Simulation summary

At the MACE-MPA-0 (machine-learned potential) level, the (11-20) surface of MoSiC2 (P63mc) (6.2 Å film) shows a surface energy γ of 2.10 J/m2.
At the DFT-PBEsol level, the (100) surface of Cd4ZnS3Se2 (Imm2) (8.2 Å film) shows a surface energy γ of 0.36 J/m2.
At the rigid-ion Morse (force field) level, the (100) surface of MgSiO3 (C2/m) (12.6 Å film) shows a surface energy γ of 0.89 J/m2.
In experiments on SiO2 (phase not stated), the mean surface energy is 0.2577 J/m² (powder, filler surface in air, sum of dispersion and polar components, gravimetric wetting measurement). According to DFT (LDA), the (110) surface of orthorhombic tridymite (SiO2) (C2221) (4.4 Å film) (remark: doubtful: it includes the strain energy of another functional's geometry) has a surface energy γ of 0.66 J/m2.
According to r2SCAN+rVV10, the (001) surface of RuTe2 (Pa-3) (12.8 Å film) (remark: doubtful: it includes the strain energy of another functional's geometry) has a surface energy γ of 1.11 J/m2.
According to PET-MAD-S 1.6 (machine-learned potential), the (11-20) surface of Hg2Zn2S3Se (P3m1) (10.2 Å film) has a surface energy γ of 0.27 J/m2.
At the RPBE level, a L12 PtCu3(111) slab (thickness t = 6.5 Å) (remark: doubtful: it includes the strain energy of another functional's geometry) shows a surface energy γ of 1.16 J/m2.
At the DFT-PBEsol level, the (001) surface of HfTiSi4 (C2/m) (6.4 Å film) shows a surface energy γ of 1.80 J/m2.
According to MACE-MPA-0 (machine-learned potential), the (100) surface of IrNiGe2 (Pmn21) (7.3 Å film) has a surface energy γ of 1.37 J/m2.
At the DFT-PBE level, the (110) surface of Cu2InAl3 (Fmm2) (8.7 Å film) shows a surface energy γ of 0.85 J/m2.
At the SevenNet-0 (machine-learned potential) level, a h-ScN(11-20) slab (thickness t = 5.5 Å) shows a surface energy γ of 1.25 J/m2.
According to PBE+D3(BJ), a ZnCa2N2(110) slab (I4/mmm) (thickness t = 10.0 Å) (remark: doubtful: it includes the strain energy of another functional's geometry) has a surface energy γ of 0.89 J/m2.